Computed values

Formula  Space group  Case  Method  Formation energy [eV]
Ra$_3$Te$_4$Zn  Pnma  neutral Zn vacancy defect, zinc-rich environment  r2SCAN+rVV10  2.03
V2Ni2Pt  Immm  neutral Ni vacancy, Ni-rich  r2SCAN  1.93
BrClHg  Pnma  neutral Hg vacancy defect, mercury-rich environment  r2SCAN+rVV10  2.39
AgZn6Al17O32  P-4m2  neutral O vacancy, O-rich  r2SCAN  3.97
NaO$_{12}$Sr$_5$Zn$_6$  Pm  neutral O vacancy defect, oxygen-rich environment  r2SCAN  0.19
NaBa2SrCdAsS3  R3m  neutral S vacancy, S-rich  r2SCAN  4.36
O$_5$SbV  P-1  neutral O vacancy defect, oxygen-rich environment  r2SCAN  2.69
BaHfN$_2$  P4/nmm  neutral N vacancy defect, nitrogen-rich environment  PBEsol  2.96